compound, space group, system, functional, remark, net magnetic moment [μB/atom]
CoRu, -, "thin (001)-oriented layer, t ≈ 12 Å, outermost Ru atoms replaced with Mn", r2SCAN, -, 1.45
CdCl2-type Cl2Mn, -, "nanosheet, 3-layer slab", PBEsol, not the ground state, 1.67
CoNiO6Ti2, #146, -, BLYP, not the ground state, 0.50
HfVO4, -, "(110) film, about 7 Å thick ({100} on the underlying tetragonal axes)", HSE06, -, 0.17